crystal  symmetry  theory  remark  result
Sc2Pt3In intermetallic  P-3m1, #164  r2SCAN  -  5p orbital population per In atom (occupied states) 2.4; barycentre of the filled part of the In 5p band referenced to the Fermi energy -3.82 eV
LaRu3B2 (lanthanum ruthenium boride)  P6/mmm, #191  r2SCAN  -  electric field gradient V_zz at La 36.9 ×10²¹ V/m²; EFG asymmetry parameter η at the La site 0.00; La NQCC (absolute value) 184 MHz; highest La NQR frequency 39.4 MHz; electric field gradient V_zz at Ru 7.69 ×10²¹ V/m²; EFG asymmetry parameter η at the Ru site 0.77
Ti5Mn4Ga intermetallic  P4/mmm, #123  r2SCAN  metallic, and in good metals electrons carry most of the heat  bulk/shear modulus ratio 1.69; longitudinal wave velocity 5.47 km/s; v_t 3.14 km/s; mean acoustic wave velocity 3.49 km/s; Debye temperature T_D 431 K; amorphous limit of the lattice thermal conductivity 1.1 W/(m K)
lithium monoarsenide (LiAs)  P2_1/c, #14  r2SCAN  -  elastic tensor component C46 3.9 GPa
IrGa2 intermetallic  Cmcm, #63  r2SCAN  -  first-neighbor distance r(Ir–Ga) 2.46 Å
La4Ni2Ag5 intermetallic  P2/m, #10  r2SCAN  -  mean net atomic charge of La from Bader analysis 1.37 e; mean net atomic charge of Ni from Bader analysis -0.91 e; mean net atomic charge of Ag from Bader analysis -0.74 e
Rb2ZnGe2O6  C2221  r2SCAN  -  electric field gradient V_zz at Rb 4.93 ×10²¹ V/m²; EFG asymmetry parameter η at the Rb site 0.56; Rb NQCC (absolute value) 15.9 MHz; highest Rb NQR frequency 8.35 MHz; electric field gradient V_zz at Zn 2.63 ×10²¹ V/m²; EFG asymmetry parameter η at the Zn site 0.38
Zr5GeBi2  Pbam  r2SCAN  -  maximum ρλ over the transport axes 38.2 ×10⁻¹⁶ Ω m²
ordered TiTe0.5Se0.5  P2_1/c, #14  r2SCAN  -  first-neighbor distance r(Ti–Se) 2.57 Å; first-neighbor distance r(Ti–Te) 2.74 Å
VMnFeIr  F-43m  r2SCAN  -  first-neighbor distance r(Mn–Fe) 2.57 Å; first-neighbor distance r(V–Fe) 2.57 Å; first-neighbor distance r(V–Ir) 2.57 Å
Sr2IrGa6 intermetallic  P-3m1, #164  r2SCAN  -  mean net atomic charge of Sr from Bader analysis 1.32 e; mean net atomic charge of Ir from Bader analysis -1.37 e; mean net atomic charge of Ga from Bader analysis -0.21 e
Mg5Sn4Bi  P4/mmm  r2SCAN  -  plasma frequency 8.66 eV; rms Fermi velocity ⟨v_F²⟩^(1/2) 13.2 ×10⁵ m/s; figure of merit ρ_0λ 9.19 ×10⁻¹⁶ Ω m²; minimum plasma energy ħω_p 6.20 eV; maximum plasma frequency 9.66 eV; ρ_0λ along the best axis 7.77 ×10⁻¹⁶ Ω m²